{"formula": "tetragonal ordered YZn2Ga0.5Al1.5", "sg": "P-4m2", "case": "V_Y⁰, 30-atom host supercell, chemical potentials taken from the elemental phases", "xc": "r2SCAN", "E_form [eV]": 3.9}
{"formula": "orthorhombic scandium gold oxide (ScAuO3)", "sg": "Cmmm", "case": "V_Au⁰ (site 2 of 2), 30-atom host supercell, chemical potentials taken from the elemental phases", "xc": "r2SCAN", "E_form [eV]": 4.2}
{"formula": "tetragonal ordered Rb0.5K0.5LiSe", "sg": "P4mm", "case": "V_K⁰, 48-atom host supercell, chemical potentials taken from the elemental phases", "xc": "PBEsol", "E_form [eV]": 2.6}
{"formula": "cubic cesium lutetium silver chloride (Cs2LuAgCl6)", "sg": "Fm-3m", "case": "V_Lu⁰, 40-atom host supercell, chemical potentials taken from the elemental phases", "xc": "r2SCAN", "E_form [eV]": 10.3}